1. AuAgCl6 (space group P312, #149): DFT-LDA (remark: without LO-TO splitting) highest Γ-point phonon frequency 291 cm-1
2. C15b MgCu4Sn: GGA-PBEsol (remark: without LO-TO splitting) highest Γ-point phonon frequency 317 cm-1